Crystal; Space group; Case; Method; Remark; Result
cubic boron arsenide; F-43m; Si_As–Si_B complex, charge 0, atom: Si with 3 B at 2.01 Å and 1 Si at 2.24 Å, part of the defect; HSE06 ΔSCF on r²SCAN geometries; "such values missed their lab check; one k-point can split like atoms by about 0.3 eV; the frozen core may make Si's shifts 10 to 20% too large"; Si 2p binding energy minus that of silicon substituting for boron in charge state +1 -2.04 eV
sublimation 1/3 Al3(C6H18PSi2)3H6(s) → AlC6H20PSi2(g) (C6H18PSi2 has SMILES C[Si](C)(C)[P-][Si](C)(C)C); -; molecular crystal, space group P63; PBE0-D4//rev-vdW-DF2; the same calculation in rev-vdW-DF2 missed its lab check on differences between like compounds; "magnitude of the static lattice energy (vibrations neglected) 185.4 kJ/mol; solid-to-gas enthalpy change at 298 K 179.1 kJ/mol"